amorphous SiO2 with 4.1 OH per nm², (tert-butylimido)tris(dimethylamido)tantalum adsorbed on a full inhibitor layer of (dimethylamino)trimethylsilane (bound by SiMe3(NMe2) + H* → SiC3H9* + C2H7N; 2.8 per nm²), 1.45 nm² cell by r2SCAN+rVV10 (remark: one patch of a glass that a learned potential made; the slab has a lower form) => shortest Ta–H distance between the molecule and an inhibitor (Ta in the molecule, H in the inhibitor) 3.14 Å, z-position of the precursor Ta relative to the top heavy atom of the undisturbed layer 2.9 Å, adsorbate net charge from Bader analysis 0.01 e